DFT results

| Crystal | Space group | Theory | Result |
|---|---|---|---|
| ScZrRhAu | No. 99 | DFT-r2SCAN | mean Bader charge on scandium atoms 1.59 e; mean Bader charge on zirconium atoms 1.50 e; mean Bader charge on rhodium atoms -1.66 e; mean Bader charge on gold atoms -1.44 e |
| FeNF2 | No. 12 | r2SCAN+U+rVV10 | mean Bader charge on iron atoms 1.59 e; mean Bader charge on nitrogen atoms 0.00 e; mean Bader charge on fluorine atoms -0.80 e |
| PdSiSe3 | No. 12 | r2SCAN+rVV10 | mean Bader charge on palladium atoms 0.19 e; mean Bader charge on silicon atoms 2.15 e; mean Bader charge on selenium atoms -0.78 e |
| C22H24N4O4Zn | P-1 | r2SCAN+rVV10 | mean Bader charge on nitrogen atoms -1.08 e; mean Bader charge on hydrogen atoms 0.06 e; mean Bader charge on zinc atoms 1.40 e; mean Bader charge on carbon atoms 0.29 e; mean Bader charge on oxygen atoms -1.24 e |
| Sc3Ag2Ga4 | C2/m | DFT-r2SCAN | mean Bader charge on scandium atoms 1.51 e; mean Bader charge on silver atoms -0.99 e; mean Bader charge on gallium atoms -0.64 e |
| Sr3FeTc2O9 | No. 164 | r2SCAN+U | mean Bader charge on strontium atoms 1.64 e; mean Bader charge on iron atoms 1.92 e; mean Bader charge on technetium atoms 2.22 e; mean Bader charge on oxygen atoms -1.25 e |
| Cs3Cu2MnBr8 | No. 164 | r2SCAN+U+rVV10 | mean Bader charge on cesium atoms 0.86 e; mean Bader charge on copper atoms 0.68 e; mean Bader charge on manganese atoms 1.35 e; mean Bader charge on bromine atoms -0.66 e |
| LaYCo2Si2 | P4mm | DFT-r2SCAN | mean Bader charge on lanthanum atoms 1.24 e; mean Bader charge on yttrium atoms 1.52 e; mean Bader charge on cobalt atoms -0.59 e; mean Bader charge on silicon atoms -0.79 e |